Computed values

compound & symmetry & theory & result \\
\hline
AuLi$_3$O$_2$ & P4$_2$/mnm & r²SCAN & calculated smallest direct gap including spin–orbit coupling (SOC) 2.84 eV \\
AuS$_2$Sb$_2$ & P2$_1$/m & r²SCAN+rVV10 & bare conduction-electron plasma energy E$_p$ 2.53 eV; unscreened plasma energy (minimum over polarisation directions) 0.68 eV; lowest volume plasmon energy E$_p$ 0.73 eV; width Δ(ħω) of the transparency band above the plasmon 0.00 eV; absorptance averaged over the solar spectrum in the opaque limit 58 %; visible transmittance T$_{vis}$ at a film thickness of 10 nm 37 % \\
Tb2O3 & P-3m1 & r²SCAN & energy spacing of the two uppermost valence bands 0.37 eV \\
CuInPoSe & I2$_1$2$_1$2$_1$ & r²SCAN+rVV10 & E$_{form}$ -0.29 eV atom⁻¹ \\
C13H17ClN2O & P-1 & r²SCAN+rVV10 & average atomic basin volume of carbon from Bader analysis 9.1 Å^3; average atomic basin volume of hydrogen from Bader analysis 6.2 Å^3; average atomic basin volume of oxygen from Bader analysis 13.5 Å^3; average atomic basin volume of nitrogen from Bader analysis 13.5 Å^3; average atomic basin volume of chlorine from Bader analysis 33.9 Å^3 \\
As$_2$BiI$_3$Sr$_6$ & C2/m & r²SCAN+rVV10 & shortest Sr–As bond length 3.09 Å; shortest Sr–Bi bond length 3.25 Å; shortest Sr–I bond length 3.46 Å \\
Ti2FeRh & P4/mmm & r²SCAN & E$_{form}$ -0.56 eV atom⁻¹ \\
C$_{13}$H$_{18}$O$_2$S$_5$ & C2/c & r²SCAN+rVV10 & mean atoms-in-molecules (AIM) charge on C 0.04 e; mean atoms-in-molecules (AIM) charge on H 0.03 e; mean atoms-in-molecules (AIM) charge on O -1.20 e; mean atoms-in-molecules (AIM) charge on S 0.27 e \\
BiSc$_2$ & I4/mmm & r²SCAN & λ at the reflectance dip 640 nm; reflectance R(λ$_{dip}$) 34 % \\
cristobalite-type AsBO$_4$ & - & r²SCAN & As quadrupolar coupling magnitude 3.63 MHz; maximum arsenic nuclear quadrupole resonance (NQR) frequency 1.82 MHz; V$_{zz}$(O) 14.7 ×10²¹ V/m²; EFG asymmetry parameter η at the O site 0.45; O quadrupolar coupling magnitude 9.11 MHz; maximum oxygen nuclear quadrupole resonance (NQR) frequency 2.63 MHz \\
Fe$_2$O$_{24}$P$_6$SbTi$_3$ & P1 & r²SCAN+U & number of 3d electrons per iron atom in filled states 6.1; occupied Fe 3d band centre relative to the VBM -4.42 eV; number of 3d electrons per titanium atom in filled states 1.9; occupied Ti 3d band centre relative to the VBM -5.34 eV; number of 5s electrons per antimony atom in filled states 1.8; occupied Sb 5s band centre relative to the VBM -6.74 eV \\
PtV4S8 & P63/mmc & r²SCAN & E$_{form}$ -0.95 eV atom⁻¹ \\